First-principles data

ordered AlP0.5As0.25Sb0.25 (I-4) by GFN1-xTB (tight binding) => compression modulus 71 GPa
CuSnSr (P6_3/mmc) by GGA-PBEsol => compression modulus 47 GPa
Ba2PbZn (Fm-3m) by HSE => compression modulus 24 GPa
Ca2YZn3 (P4/mmm) by PET-MAD-S 1.6 (machine-learned potential) => compression modulus 44 GPa
zinc-blende InN by GGA-PBEsol => compression modulus 135 GPa [lab value: InN (wurtzite, P63mc): bulk modulus = 139 GPa (from measured elastic constants)]
RuMoSi4C6 (P3m1) by GGA-PBEsol => compression modulus 221 GPa
Ag3NbSe4 (P-43m) by PET-MAD-S 1.6+D3(BJ) (machine-learned potential) => compression modulus 20 GPa
AsAuKNa (Ama2) by GGA-PBEsol => compression modulus 26 GPa
AlH6Ni (R-3) by PET-OMat-S (machine-learned potential) => compression modulus 35 GPa
Al2IrRu3Ti2 (P4/mmm) by GGA-PBEsol => compression modulus 235 GPa
AlGa4InSb6 (P3m1) by GGA-PBEsol => compression modulus 50 GPa
LaCoBN (P4/nmm) by GGA-PBEsol => compression modulus 178 GPa
SnTe4Zn2 (P-42m) by GGA-PBEsol => compression modulus 35 GPa
ordered PdIn0.25Ga0.75Sn (P-43m) by HSE => compression modulus 93 GPa
Hf2RuV (P4/mmm) by SevenNet-l3i5 (machine-learned potential) (remark: not the ground state) => compression modulus 165 GPa
CaF4Pb (P4/mmm) by GGA-PBEsol => compression modulus 80 GPa